DFT results

formula	symmetry	case	method	remark	result
InTaS$_{2}$	P-6m2	r2SCAN structure	LAK + Boltzmann transport with a constant relaxation time	the same calculation in r2SCAN missed its lab check on Hall coefficients for a constant mean free path; a component's sign depends on the scattering that is assumed; so anisotropic that a polycrystal's value can lie far from the mean	low-field Hall coefficient R$_{0}$ for H ∥ a at T = 295 K 2.96 ×10⁻¹⁰ m³/C; ordinary weak-field Hall coefficient at 295 K with the field along the c axis (negative for electron-like carriers) 0.290 ×10⁻¹⁰ m³/C; orientation-averaged normal Hall coefficient at 295 K (low field, negative for n-type conduction) 2.07 ×10⁻¹⁰ m³/C
IrIn2	Fddd	r2SCAN structure, axes a < b < c	LAK + Boltzmann transport with a constant relaxation time	the same calculation in r2SCAN missed its lab check on Hall coefficients for a constant mean free path	low-field Hall coefficient R$_{0}$ for H ∥ a at T = 295 K -1.39 ×10⁻¹⁰ m³/C; low-field Hall coefficient R$_{0}$ for H ∥ b at T = 295 K 3.55 ×10⁻¹⁰ m³/C; ordinary weak-field Hall coefficient at 295 K with the field along the c axis (negative for electron-like carriers) 1.35 ×10⁻¹⁰ m³/C; orientation-averaged normal Hall coefficient at 295 K (low field, negative for n-type conduction) 1.17 ×10⁻¹⁰ m³/C
CsCl-type LuHg	Pm-3m	r2SCAN structure	PBEsol + Boltzmann transport with a constant relaxation time	the same calculation in r2SCAN missed its lab check on Hall coefficients for a constant mean free path	ordinary low-field Hall coefficient R$_{H}$ at 295 K (negative for electrons) 0.381 ×10⁻¹⁰ m³/C
platinum(II,IV) oxide	Pm-3n	r2SCAN structure	r²SCAN+SOC + Boltzmann transport with a constant mean free path	the same calculation in r2SCAN missed its lab check	ordinary low-field Hall coefficient R$_{H}$ at 295 K (negative for electrons) 1.01 ×10⁻¹⁰ m³/C